DFT results

## monoclinic SrCa2YTe4 in P2/m, monoclinic
MACE-MPA-0 (machine-learned potential) results
ΔH_f: -1.59 eV atom⁻¹

## monoclinic YSc2Hf3N6 in C2/m, monoclinic
PET-OMAD-S (machine-learned potential) results
ΔH_f: -2.05 eV atom⁻¹

## orthorhombic CoIrAg14 in Cmmm, orthorhombic
PBEsol results
ΔH_f: 0.19 eV atom⁻¹

## cubic Ce3Te4 in I-43d, cubic
PBEsol results
ΔH_f: -1.36 eV atom⁻¹
lab value: formation enthalpy = -1140 kJ/mol (calorimetry)

## Ni4Cu3Zn in I4/mmm
r2SCAN results
ΔH_f: 0.00 eV atom⁻¹

## cubic SrWF6 in Fm-3m, cubic, relaxed from Fm-3m
LDA results
ΔH_f: -3.05 eV atom⁻¹

## Co2VSi2 in I4/mmm
HSE06 results
remark: doubtful: a missing or small moment may come from starting with too little spin, or none
ΔH_f: -0.16 eV atom⁻¹

## tetragonal LaRhPtSi2 in P4/nmm, tetragonal
PBEsol results
ΔH_f: -1.16 eV atom⁻¹

## Y4SbTe3 in Cmmm
OFR2 results
remark: doubtful: it includes the strain energy of another functional's geometry
ΔH_f: -1.44 eV atom⁻¹

## hexagonal CrN in P-6m2, hexagonal
TPSS results
remark: doubtful: it includes the strain energy of another functional's geometry
ΔH_f: -0.50 eV atom⁻¹
lab value: CrN (Fm-3m): formation enthalpy = -121 kJ/mol (298 K)

## tetragonal CrPd5Te in P4/mmm, tetragonal
r2SCAN results
ΔH_f: -0.23 eV atom⁻¹

## Ti3Ni5Al4 in Pmm2
BEEF-vdW results
remark: doubtful: it includes the strain energy of another functional's geometry
ΔH_f: -0.44 eV atom⁻¹

## monoclinic ZnSn2O5 in C2/c, monoclinic
r2SCAN results
ΔH_f: -1.67 eV atom⁻¹

## orthorhombic Fe5Pt6Co in Cmmm, orthorhombic
PET-OMat-S (machine-learned potential) results
ΔH_f: -0.22 eV atom⁻¹

## tetragonal Hf2Ir2Co2InGa in P-4m2, tetragonal
OFR2 results
remark: doubtful: it includes the strain energy of another functional's geometry
ΔH_f: -0.49 eV atom⁻¹

## tetragonal TaTiNi2 in P4/mmm, tetragonal
r2SCAN results
ΔH_f: -0.19 eV atom⁻¹

## AgSnAs in C2
PET-OMat-S (machine-learned potential) results
ΔH_f: 0.09 eV atom⁻¹

## tetragonal TiNb2PtCu6 in P4mm, tetragonal
r2SCAN results
ΔH_f: -0.08 eV atom⁻¹

## tetragonal TaSe2 in P42/mnm, tetragonal
PBEsol results
ΔH_f: -0.60 eV atom⁻¹

## trigonal TiSn3SSe7 in P3m1, trigonal
mBEEF results
remark: doubtful: it includes the strain energy of another functional's geometry
ΔH_f: -0.52 eV atom⁻¹

## orthorhombic MgZr4N5 in Immm, orthorhombic
r2SCAN results
ΔH_f: -1.82 eV atom⁻¹

## ZrMoVN3 in Imm2
r2SCAN results
remark: doubtful: it includes the strain energy of another functional's geometry
ΔH_f: -0.87 eV atom⁻¹

## monoclinic Nb2TiO6 in C2/c, monoclinic
r2SCAN results
ΔH_f: -2.95 eV atom⁻¹

## hexagonal NbCuCo in P63/mmc, hexagonal
AM05 results
ΔH_f: -0.02 eV atom⁻¹